| Crystal | Symmetry | System | Method | Remark | Result | lab value |
|---|---|---|---|---|---|---|
| Ca₄Mg₃ | #148 | (101̄0) surface plane, film thickness 8.6 Å | BEEF-vdW | doubtful: it includes the strain energy of another functional's geometry | surface energy 0.63 J/m2 | - |
| Cs₂Li₂CdHgSe₄ | #21 | - | HSE12s | - | calculated band gap 2.25 eV | - |
| monoclinic In₂Ge₂O₇ | - | Cd replacing Ge (Cd_{Ge}), 1 of 6 replaced | DFT-LDA | - | net spin moment of the cell 2 μB; largest spin moment on one atom 0.369 μB | - |
| TaMo₄CN₄ | #156 | neutral N vacancy (V_{N}) (site 3 of 4), 40 atoms per supercell, pure elements as reference | DFT-LDA | doubtful: it includes the strain energy of another functional's geometry | formation energy 2.06 eV | - |
| ScTiN | Pnma | - | r²SCAN | - | lattice constant a 5.337 Å; lattice constant b 3.157 Å; lattice constant c 10.16 Å | - |
| Sc₅SnTe₅ | #12 | (010) surface plane, film thickness 8.7 Å | GGA-PBEsol | - | work function 3.93 eV | - |
| Ta2PdC | R-3m | neutral Pd-on-Ta antisite, 28-atom cell, from the pure elements | GGA-PBEsol | - | formation energy 1.85 eV | - |
| NbWMo₂Te₈ | #6 | Se replacing Te (Se_{Te}) (site 7 of 8), 1 of 32 replaced | rVV10 | - | density of states within about 0.4 eV of the Fermi level 0.404 states/eV per atom | - |
| LaCoAs2 | P4/nmm | neutral Co vacancy, 32-atom cell | GGA-PBEsol | - | density of states within about 0.4 eV of the Fermi level 0.653 states/eV per atom; spin polarisation near the Fermi level 6.24 %; net spin moment of the cell 2.397 μB; largest spin moment on one atom 0.566 μB | - |
| LaIrSiP | #129 | neutral P vacancy (V_{P}), simulation box of 32 atoms | vdW-DF2 | - | density of states within about 0.4 eV of the Fermi level 0.376 states/eV per atom | - |
| Ti₄InSnC₂ | #187 | neutral Ti vacancy (V_{Ti}) (site 1 of 2), 32 atoms per supercell, pure elements as reference | GGA-PBEsol | - | formation energy 4.44 eV | - |
| Fr₅Br₄I | #71 | - | r²SCAN+D3(BJ) | doubtful | hole mass (harmonic mean over directions) 1.270 m_e | - |
| W₂S₃Se | #44 | - | r²SCAN+D3(BJ) | - | lattice constant a 3.198 Å; lattice constant b 25.23 Å; lattice constant c 5.538 Å | - |
| Ti₄FePd₃ | #123 | - | EAM (force field) | - | lowest optical phonon at the zone centre (negative if imaginary) 60.38 cm⁻¹ | - |
| AgInSe₂ | #166 | Zn replacing In (Zn_{In}), 25% Zn substitution | GGA-PBEsol | - | lattice constant a 3.911 Å; lattice constant c 19.23 Å; mean distance from the doped site to its 6 nearest neighbours 2.719 Å; change in volume per atom -2.095 % | - |
| WMoCr | #156 | (112̄0) surface plane, film thickness 6.5 Å | r²SCAN | - | calculated band gap 0.00 eV | - |
| Na₂BaSiSe₄ | #121 | (100) surface plane, film thickness 11.1 Å | r²SCAN | - | electron affinity 3.24 eV | - |
| Sr2MgAg | P4/mmm | (110) surface, 5.5 Å film | HSE | - | calculated band gap 0.00 eV | - |
| WMoCrC3 | P3m1 | (11-20) surface, 4.3 Å film | r²SCAN | - | surface energy 3.63 J/m2 | - |
| YCuOSe | P4/nmm | Li substituting for Cu, 1 in 8 | GW (G0W0@PBEsol) | - | calculated widest gap near the Fermi level 2.217 eV; calculated gap between filled and empty levels 2.217 eV | undoped YCuOSe (P4/nmm): optical gap = 2.58 eV (polycrystal, bulk) |
| CeCoSb₂ | #129 | - | r²SCAN | doubtful | magnetic moment 0.15 μB/atom | - |
| CaZn2AlSi | - | (100) film, about 12 Å thick ({100} on the underlying tetragonal axes) | HSEsol+SOC | - | work function 4.04 eV | - |
| In4AlP4Sb | Imm2 | - | r²SCAN | - | formation energy -0.37 eV/atom | - |
| CsRbTc₂F₁₂ | #166 | - | GGA-PBEsol | - | formation energy -2.33 eV/atom | - |